Simulation summary

We ran r²SCAN+rVV10 on the (102) surface of chalcopyrite ZnSnP2 [I-42d] and found that its surface energy is 1.01 J/m2. We ran r²SCAN on the (101) surface of MgPd2Zn [I4/mmm] and found that its surface energy is 1.57 J/m2.